DFT results

Ba2BiMgO6 (Fm-3m)
functional: r2SCAN+rVV10, from the Fermi surface
mean plasma frequency: 1.54 eV

monoclinic ReGe<sub>2</sub> (C2/m)
functional: r2SCAN, from the Fermi surface
mean plasma frequency: 1.81 eV